Calculated properties

With r2SCAN on HSE06 geometries, we obtain for a substitutional C impurity at the O site neighboring a substitutional Ga impurity at the Hf site in HfZrO₄ (hafnium zirconate) (#7) (polar orthorhombic phase, Hf and Zr in alternate (001) planes, charge 0, spin 1/2, on the O site with 2 Hf and 1 Zr at a mean 2.11 Å, about C1 symmetry, nucleus: O with 1 Ga at 1.95 Å and 2 Zr at 2.02 to 2.10 Å, 2.96 Å from the atom with the most spin) (remark: this charge is never the stable one; the sign means little, as η is near 1) a CQ(¹⁷O) of 1.47 MHz.
With r2SCAN on HSE06 geometries, we obtain for a substitutional Cd impurity at the Ge site in tetragonal germanium oxide (charge 0, spin 1, about D2h symmetry, nucleus: O with 3 Ge at 1.88 to 1.89 Å, 4.36 Å from the atom with the most spin, mean of 2 alike) a CQ(¹⁷O) of 7.98 MHz and a local spin population from Voronoi analysis of 0.041 electrons.
With DD-PBE0 on HSE06 geometries, we obtain for F on O's site next to N on O's site in cubic Y2O3 (Ia-3) (charge -1, spin 1/2, about C1 symmetry, nucleus: O with 4 Y at 2.21 to 2.30 Å, 4.56 Å from the atom with the most spin) (remark: this charge is never the stable one; the sign means little, as η is near 1) a CQ(¹⁷O) of 1.11 MHz.
Calculations on Zr on Hf's site next to a vacancy of O in HfO2 (Pca21) (charge +1, spin 1/2, on the O site with 3 Hf at a mean 2.10 Å, about C1 symmetry, nucleus: O with 3 Hf at 2.13 to 2.27 Å and 1 Zr at 2.16 Å, 2.16 Å from the atom with the most spin) with r2SCAN on HSE06 geometries (remark: the electron may be partly the host's own) yield a CQ(¹⁷O) of -1.24 MHz and a local spin population from Voronoi analysis of 0.015 electrons.
With DD-PBE0 on HSE06 geometries, we obtain for a substitutional C impurity at the O site neighboring a substitutional Y impurity at the Al site in α-aluminium oxide (#167) (charge +3, spin 1/2, about C1 symmetry, nucleus: O with 4 Al at 1.84 to 1.96 Å, 2.52 Å from the atom with the most spin) (remark: the sign means little, as η is near 1) a CQ(¹⁷O) of 2.15 MHz.
Calculations on Co on Hf's site in HfSiO4 (I41/amd) (charge 0, spin 5/2, about Cs symmetry, nucleus: O with 1 Si at 1.63 Å, 1 Co at 1.98 Å and 1 Hf at 2.23 Å, 1.98 Å from the atom with the most spin) with PBEsol on HSE06 geometries (remark: the sign means little, as η is near 1) yield a CQ(¹⁷O) of -2.69 MHz.
Calculations on a substitutional C impurity at the O site neighboring a substitutional Sc impurity at the Zr site in baddeleyite (zirconium oxide) (charge 0, spin 1/2, on the O site with 3 Zr at a mean 2.09 Å, about C1 symmetry, nucleus: O with 1 C at 1.41 Å, 1 Sc at 2.12 Å and 2 Zr at 2.14 to 2.76 Å, 1.41 Å from the atom with the most spin) with r2SCAN on HSE06 geometries (remark: this charge is never the stable one) yield a CQ(¹⁷O) of -7.68 MHz and a local spin population from Voronoi analysis of 0.091 electrons.
Calculations on a substitutional Ta impurity at the Ga site in monoclinic gallia (charge +1, spin 1/2, on the Ga site with 6 O at a mean 2.00 Å, about Cs symmetry, nucleus: O with 2 Ga at 1.85 to 1.97 Å and 1 Ta at 2.01 Å, 2.01 Å from the atom with the most spin, mean of 2 alike) with DD-PBE0 on HSE06 geometries (remark: sensitive to the k-mesh; the sign means little, as η is near 1) yield a CQ(¹⁷O) of -3.16 MHz.
With PBEsol on HSE06 geometries, we obtain for Ge on Si's site next to interstitial Cu in alpha-quartz SiO2 (P3221) (charge +2, spin 1/2, about C1 symmetry, nucleus: O with 2 Si at 1.65 to 1.67 Å and 1 Cu at 2.24 Å, 2.24 Å from the atom with the most spin) (remark: the sign means little, as η is near 1) a CQ(¹⁷O) of -4.22 MHz.
Calculations on a substitutional Y impurity at the Ti site neighboring a H interstitial defect in anatase (titania) (charge +1, spin 1/2, about Cs symmetry, nucleus: O with 3 Ti at 1.92 to 1.99 Å, 2.69 Å from the atom with the most spin, mean of 2 alike) with PBEsol on HSE06 geometries (remark: a lower, rearranged state exists; the sign means little, as η is near 1) yield a CQ(¹⁷O) of 1.12 MHz.
Calculations on a substitutional P impurity at the Si site in zircon (ZrSiO₄) (charge 0, spin 1/2, about Cs symmetry, nucleus: O with 1 Si at 1.61 Å and 2 Zr at 2.19 Å, 2.19 Å from the atom with the most spin) with r2SCAN on HSE06 geometries (remark: this charge is never the stable one; the sign means little, as η is near 1) yield a CQ(¹⁷O) of -2.52 MHz.
With r2SCAN on HSE06 geometries, we obtain for a substitutional Os impurity at the Sn site in tetragonal rutile stannic oxide (charge +1, spin 3/2, about D2h symmetry, nucleus: O with 1 Os at 1.98 Å and 2 Sn at 2.12 Å, 1.98 Å from the atom with the most spin, mean of 2 alike) a CQ(¹⁷O) of 6.12 MHz and a local spin population from Voronoi analysis of 0.118 electrons.
Calculations on Ag on Zn's site next to a vacancy of Zn in wurtzite ZnO (P63mc) (charge -2, spin 1/2, about Cs symmetry, nucleus: O with 3 Zn at 1.93 to 1.94 Å and 1 Ag at 2.39 Å, 2.39 Å from the atom with the most spin, mean of 2 alike) with r2SCAN on HSE06 geometries yield a CQ(¹⁷O) of 1.18 MHz and a local spin population from Voronoi analysis of 0.075 electrons.
With r2SCAN on HSE06 geometries, we obtain for a substitutional Pt impurity at the Mg site in periclase (magnesia) (charge +1, spin 1/2, about D4h symmetry, nucleus: O with 5 Mg at 2.02 to 2.11 Å and 1 Pt at 2.26 Å, 2.26 Å from the atom with the most spin, mean of 2 alike) a CQ(¹⁷O) of -2.86 MHz and a local spin population from Voronoi analysis of 0.164 electrons.
With r2SCAN on HSE06 geometries, we obtain for a substitutional Mn impurity at the Ga site in monoclinic InGaZnO₄ (indium gallium zinc oxide) (#10) (Ga and Zn ordered in rows, charge -1, spin 5/2, about Cs symmetry, nucleus: O with 1 Mn at 2.08 Å and 3 In at 2.15 to 2.18 Å, 2.08 Å from the atom with the most spin) a CQ(¹⁷O) of 1.15 MHz and a local spin population from Voronoi analysis of 0.064 electrons.